Calculated properties

compound & system & functional & remark & transition-state energy relative to the adsorbed state [eV] & E$_{TS}$ relative to the separated reactants [eV] \\
\hline
amorphous HfO$_2$ surface bearing 6.7 OH groups per nm² & reaction OH* + Hacac → acac* + H2O (Hacac = acetylacetone (enol)), 1.19 nm² of surface per supercell & r2SCAN+rVV10 & this method missed its lab check on barriers; one patch of a glass that a learned potential made & 0.36 & -1.05 \\